First-principles data

compound & space group & case & method & remark & result \\
\hline
gaseous AuMe & - & name: methylgold & ωB97X-D3(BJ) & - & zero-point energy 0.977 eV; lowest harmonic wavenumber 568 cm-1; highest harmonic wavenumber 3180 cm-1 \\
CH$_3$C(CH$_3$)C(CH$_3$)CH$_3$* → CH$_3$C(CH$_2$)C(CH$_3$)CH$_3$* + H* on Ru(10$\bar{1}$1) & - & - & optB88-vdW//rev-vdW-DF2 & not checked against measurements & reaction energy (each species adsorbed separately) -0.46 eV \\
Zr solute atom at the [1$\bar{1}$0]-axis Σ11 symmetric tilt CSL boundary on the (113) plane of fcc Cu & - & one impurity atom per 0.85 nm² & DFT (r2SCAN) & not checked against measurements & free-surface segregation energy from a substitutional site in bulk Cu (negative if bound) (solute left where the cleavage finds it) -0.20 eV \\
non-crystalline In–Ga–Zn oxide with [In]:[Ga]:[Zn] = 10:1:1 & - & O atom (neighbours Ga at 1.83 Å (which has 3 O), In at 2.16 Å (5 O), In at 2.29 Å (5 O); 2.95 Å from the defect) at an O vacancy (charge +1; the missing O was bonded to 3 In and 1 Ga; nearest metals Ga at 1.9 Å, In at 2.3 Å, In at 2.5 Å, In at 2.8 Å and In at 3.5 Å) & LAK on r2SCAN geometries & a learned potential made the glass; this form is never the stable one in HSE06 & net s spin on the atom (in its PAW sphere) 0.005 electrons; net p spin on the atom (in its PAW sphere) 0.064 electrons \\
alpha-gallium nitride & - & Rh$_\text{Ga}$, charge-state-specific ground-state geometry & DD-r2SCAN & not checked against measurements & lowest principal value of the elastic dipole (positive if it expands the crystal) (charge 0) 0.4 eV; middle principal value of the elastic dipole (positive if it expands the crystal) (charge 0) 8.1 eV; highest principal value of the elastic dipole (positive if it expands the crystal) (charge 0) 8.1 eV \\
hydroxylated HfO$_2$ (monoclinic) ($\bar{1}$11), 2.3 terminal + 2.3 bridging OH/nm^2 & - & reaction O-H* + Ti(OiPr)4 → O-Ti(OiPr)3* + iPrOH (first ligand exchange), in-plane supercell area 1.31 nm² & rev-vdW-DF2//r2SCAN+rVV10 & r2SCAN+rVV10 missed its lab check on barriers; includes a rearrangement after desorption & overall barrier (largest rise from any state to a later one, desorption included) 0.71 eV \\
polar orthorhombic (Pca21) Hf$_{0.5}$Zr$_{0.5}$O$_2$ with Gd on 3.12% of the cation sites and F on 1.56% of the anion sites & - & 0 GPa, Zr$_{16}$Hf$_{15}$GdO$_{63}$F quasirandom supercell, single configuration & DFT (LDA) & not checked against measurements & lattice constant a 5.207 Å; lattice constant b 5.010 Å; lattice constant c 5.030 Å \\
interstitial Ni impurity in carbon-doped silicon oxide (SiCOH) with 2 CH3 per 3 Si & - & charge state +2, E$_F$ at midgap, averaged over the lowest-energy site of each cell & r2SCAN+rVV10 on r2SCAN geometries & not checked against measurements; the glass is a bond-switching model & solution energy (against bulk Ni) 4.48 eV; solution energy (against a free Ni atom) -0.37 eV \\
IGZO & P2/m & Sn$_\text{In}$-N$_\text{O}$ complex, Ga and Zn ordered in rows, charge 0, on the O site with 1 Ga at 1.94 Å and 3 In at 2.21 to 2.23 Å and the In site with 6 O at 2.17 to 2.23 Å, atom: Sn with 1 N at 2.09 Å and 5 O at 2.11 to 2.17 Å, part of the defect & r2SCAN ΔSCF & such values missed their lab check, which had only other elements & core-level Sn 3d binding-energy shift (relative to Sn on Ga's site at charge +1) -0.97 eV; initial-state part of the Sn 3d shift (relative to Sn on Ga's site at charge +1) -0.86 eV; final-state (screening) part of the Sn 3d shift (relative to Sn on Ga's site at charge +1) -0.11 eV \\
Al(C$_2$H$_5$)$_2$(CH$_3$O)/Al$_3$Ta(110) (Al-terminated) & - & - & RPBE//rev-vdW-DF2 & the same calculation in rev-vdW-DF2 missed its lab check; some starts fell apart, so it may be short-lived & adsorption energy (negative if bound) -0.85 eV; formation energy (against Al(s), CH4(g), H2O(g) and H2(g)) 3.03 eV \\
amorphous indium zinc oxide with an atomic In:Zn ratio of 1:3 & - & O atom (bonded to 1 In and 3 Zn; 2.71 Å from the defect) at interstitial H (charge -1; as H on metal; nearest metals Zn at 1.6 Å, Zn at 1.7 Å, In at 2.7 Å, Zn at 2.7 Å and In at 2.8 Å) & DFT (r2SCAN) & such values missed their lab check; a learned potential made the glass; usually not the lowest form at this charge & quadrupole coupling C_Q of ¹⁷O 2.50 MHz; field-gradient asymmetry η 0.67 \\
SiCl$_4$ adsorbed on α-cristobalite SiO$_2$(101) with 4.9 F per nm² & - & adsorbed as the whole molecule, 0.61 per square nanometre & RPA@PBEsol//r2SCAN+rVV10 & not checked against measurements & adsorption energy (negative if bound) -0.26 eV \\
monoclinic P21/c Hf$_{0.5}$Zr$_{0.5}$O$_2$ doped with 3.12% C on the cation sites & - & 0 GPa, Zr$_{16}$Hf$_{15}$CO$_{64}$ quasirandom supercell, single configuration & DFT (r2SCAN) & - & mean static permittivity (at fixed strain) 18.2; lowest principal static permittivity (at fixed strain) 15.5; middle principal static permittivity (at fixed strain) 19.0; highest principal static permittivity (at fixed strain) 20.0 \\
atomic H adsorbed on Si(111), with one Cl on each top Si atom & - & areal density of adsorbates: 0.87 nm⁻² & r2SCAN+rVV10 & at best metastable, as a reacted form is lower in r2SCAN+rVV10; a bond of the surface opens & deformation energy of the surface 1.61 eV; interaction energy of the deformed adsorbate and surface -2.16 eV; nonlocal dispersion term of the adsorption energy -0.04 eV; zero-point energy change on adsorption 0.20 eV; highest harmonic wavenumber of the adsorbate 2047 cm-1 \\
gas-phase protolysis Ir(acac)(CO)2 + CH3OH → Ir(CH3O)(CO)2 + Hacac & - & Hacac: acetylacetone (enol), acac: acetylacetonate & ωB97M-V//ωB97X-D3(BJ) & this method missed its lab check on activation energies; the saddle lies below the separated products & activation enthalpy at 298 K (from separated reactants, singlet path) 69.3 kJ/mol \\
a shorted capacitor of wurtzite Al0.67Sc0.33N (0001) between Al(111) electrodes & - & 8 cation planes thick, ordered alloy with zigzag chains of the rarer cation, fcc Al strained to fit the film, abrupt single-domain model, with 1/3 N removed for each outermost cation at its top interface & PBEsol on r2SCAN+rVV10 geometries & not checked against measurements; an electrode reconstructed & difference between the polarities in the two interfaces' mean electron barrier (polarized up minus down) -0.22 eV; energy difference between the polarities (polarized up minus down) 0.27 J/m² \\